r2SCAN meta-GGA predicts that tetragonal intermetallic YCrAl5 (space group P4/mmm, #123) has an Y 4d electron count per atom (filled states) of 2.6, an occupied Y 4d band centre relative to EF of -2.53 eV, a Cr 3d electron count per atom (filled states) of 5.3, an occupied Cr 3d band centre relative to EF of -2.04 eV, an Al 3p electron count per atom (filled states) of 2.0 and an occupied Al 3p band centre relative to EF of -3.12 eV. r2SCAN+rVV10 gives BaEuH2I2 (space group P4mm) a convex hull distance ΔE_hull of 29 meV atom⁻¹, a crystal binding energy relative to isolated atoms of 3.41 eV atom⁻¹, a density of 5.76 g cm⁻³ and a SOC-corrected formation energy of -1.368 eV atom⁻¹. r2SCAN meta-GGA gives hexagonal intermetallic GdMgGa (space group P-62m, #189) a ⟨q_Bader⟩(Gd) of 1.32 e, a ⟨q_Bader⟩(Mg) of 1.36 e and a ⟨q_Bader⟩(Ga) of -2.68 e. r2SCAN meta-GGA gives LaNiRhGaP (space group P4/nmm) a resistivity × MFP, worst axis of 22.8 ×10⁻¹⁶ Ω m². r2SCAN meta-GGA predicts that LiPuO2 (space group P21/c) has a magnetic moment on the plutonium atom of 4.31 μ_B. r2SCAN+rVV10 gives NBrCl (space group P-1) a valence-band separation Ev1 − Ev2 of 0.77 eV. r2SCAN meta-GGA predicts that GdNiAl2 (space group Cmcm) has a Gd 5d electron count per atom (filled states) of 2.2, an occupied Gd 5d band centre relative to EF of -2.27 eV, a Gd 4f electron count per atom (filled states) of 7.0, an occupied Gd 4f band centre relative to EF of -5.18 eV, a Ni 3d electron count per atom (filled states) of 8.9 and an occupied Ni 3d band centre relative to EF of -2.22 eV. r2SCAN meta-GGA predicts that orthorhombic Cs2 O4 Si1 Zn1 (space group Cmc21, #36) has a hole effective mass along the c axis of 6.8 m₀, a hole effective mass along the a axis of 8.0 m₀ and an effective mass of holes in the b direction of 22 m₀.